Computed values

RuNi2Ga (P4/mmm) by r2SCAN meta-GGA (remark: doubtful; without LO-TO splitting) -> highest Γ-point phonon frequency 267 cm-1
Ag$_{4}$In$_{3}$ (#139) by MACE-MPA-0 (machine-learned potential) (remark: without LO-TO splitting) -> highest Γ-point phonon frequency 135 cm-1
Ir3Ge (Pm-3m) by DFT (PBEsol) (remark: without LO-TO splitting) -> highest Γ-point phonon frequency 195 cm-1
CsTaCl$_{6}$ (caesium hexachlorotantalate) (#216) by DFT (PBEsol) (remark: without LO-TO splitting) -> highest Γ-point phonon frequency 369 cm-1
TlAlPo$_{2}$ (#140) by PET-MAD-S 1.6 (machine-learned potential) (remark: without LO-TO splitting) -> highest Γ-point phonon frequency 321 cm-1
C$_{10}$H$_{2}$Cl$_{2}$O$_{2}$S$_{2}$ (#14), P = 2 GPa by PET-OMat-S+D3(BJ) (machine-learned potential) (remark: without LO-TO splitting) -> highest Γ-point phonon frequency 3209 cm-1
Y$_{2}$Ga$_{2}$Se (#166) by PET-MAD-S 1.6 (machine-learned potential) (remark: without LO-TO splitting) -> highest Γ-point phonon frequency 262 cm-1
Ba4SnCl10 (I4/m) by PET-MAD-S 1.6 (machine-learned potential) (remark: without LO-TO splitting) -> highest Γ-point phonon frequency 195 cm-1
Cs$_{2}$SrS$_{2}$O$_{8}$ (#166) by SevenNet-l3i5 (machine-learned potential) (remark: without LO-TO splitting) -> highest Γ-point phonon frequency 1100 cm-1
Ag$_{2}$TiS$_{2}$Te (#36) by MACE-MPA-0 (machine-learned potential) (remark: without LO-TO splitting) -> highest Γ-point phonon frequency 378 cm-1
YGaN$_{2}$ (#156) by PET-OMAD-S (machine-learned potential) (remark: without LO-TO splitting) -> highest Γ-point phonon frequency 670 cm-1
CBr3F (Pnma), at 1.5 GPa by rVV10 (remark: without LO-TO splitting) -> highest Γ-point phonon frequency 969 cm-1
Ti4MoC2N3 (R3m) by PET-OMat-S (machine-learned potential) (remark: without LO-TO splitting) -> highest Γ-point phonon frequency 680 cm-1
NaIn$_{3}$ (#221) by PET-MAD-S 1.6 (machine-learned potential) (remark: without LO-TO splitting) -> highest Γ-point phonon frequency 185 cm-1
Ba$_{2}$CaNbO$_{6}$ (#12) by SevenNet-0 (machine-learned potential) (remark: without LO-TO splitting) -> highest Γ-point phonon frequency 688 cm-1
Ti2Ni3Si4 (P-3m1) by MACE-MPA-0 (machine-learned potential) (remark: without LO-TO splitting) -> highest Γ-point phonon frequency 323 cm-1
NiIn$_{2}$AlO$_{6}$ (#146) by CHGNet 0.3.0 (machine-learned potential) (remark: without LO-TO splitting) -> highest Γ-point phonon frequency 548 cm-1
TiCoIrPt (#93) by PET-OMat-S (machine-learned potential) (remark: without LO-TO splitting) -> highest Γ-point phonon frequency 389 cm-1
Ti4PbC2Se (P-6m2) by PET-MAD-S 1.6 (machine-learned potential) (remark: without LO-TO splitting) -> highest Γ-point phonon frequency 560 cm-1
Ba$_{2}$CaTcO$_{6}$ (#87) by r2SCAN meta-GGA (remark: without LO-TO splitting) -> highest Γ-point phonon frequency 784 cm-1
NaTiSe$_{4}$ (#14), (010) in-plane biaxial strain of +1% by DFT (PBEsol) (remark: without LO-TO splitting) -> highest Γ-point phonon frequency 331 cm-1
Pb$_{2}$CdZnO$_{2}$S$_{2}$ (#156) by rVV10 (remark: without LO-TO splitting) -> highest Γ-point phonon frequency 510 cm-1
Hf$_{2}$PdNiSi$_{4}$ (#6) by PET-OMat-S (machine-learned potential) (remark: without LO-TO splitting) -> highest Γ-point phonon frequency 361 cm-1
Pd$_{4}$Cd$_{5}$ (#12) by PET-MAD-S 1.6 (machine-learned potential) (remark: without LO-TO splitting) -> highest Γ-point phonon frequency 175 cm-1
Y3NbO7 (Pnma) by DFT (PBEsol) (remark: without LO-TO splitting) -> highest Γ-point phonon frequency 886 cm-1
MgHf$_{4}$N$_{5}$ (#71) by PET-MAD-S 1.6 (machine-learned potential) (remark: without LO-TO splitting) -> highest Γ-point phonon frequency 542 cm-1
MnCoPt$_{6}$Ni$_{6}$ (#8) by MACE-MPA-0 (machine-learned potential) (remark: without LO-TO splitting) -> highest Γ-point phonon frequency 262 cm-1
Rb4OsO4 (C2/m) by MACE-MPA-0+D3(BJ) (machine-learned potential) (remark: without LO-TO splitting) -> highest Γ-point phonon frequency 657 cm-1
Mg$_{2}$Co$_{2}$Si (#127) by r2SCAN meta-GGA (remark: without LO-TO splitting) -> highest Γ-point phonon frequency 424 cm-1
Zr$_{3}$TiC$_{2}$Sn$_{2}$ (#156) by HSE06 hybrid DFT (remark: without LO-TO splitting) -> highest Γ-point phonon frequency 593 cm-1
K$_{2}$TaNbO$_{6}$ (#8), uniaxial strain ε = +2% along [001] by r2SCAN meta-GGA (remark: without LO-TO splitting) -> highest Γ-point phonon frequency 842 cm-1
Ba$_{2}$PtCu (#38) by PET-OMAD-S (machine-learned potential) (remark: without LO-TO splitting) -> highest Γ-point phonon frequency 152 cm-1